Q: What does GGA-PBEsol give for a neutral P vacancy in CdSnPAs (R3m) (28-atom cell, from the pure elements)?
A: The formation energy is 0.90 eV.

Task: estimate the GGA-PBE result for a neutral Ti-on-Si antisite (site 1 of 2) in TaTi3Si4 (Pmmm) (32-atom cell, from the pure elements) (remark: doubtful: it includes the strain energy of another functional's geometry).
Answer: formation energy 0.63 eV

Task: estimate the DFT-LDA result for a neutral V-on-Te antisite (next to 3 Mo) in MoVTe4 (P-6m2) (24-atom cell, from the pure elements) (remark: doubtful: it includes the strain energy of another functional's geometry).
Answer: formation energy 3.42 eV

Q: What does DFT-LDA give for a neutral In vacancy in InGaZnO4 (R3m) (28-atom cell, from the pure elements) (remark: doubtful: it includes the strain energy of another functional's geometry)?
A: The formation energy is 9.54 eV.